DFT results

tetragonal Al6 Cu1 Ir1 (space group P4/mmm)
functional: BEEF-vdW
density of states within about 0.4 eV of the Fermi energy: 0.399 states/eV per atom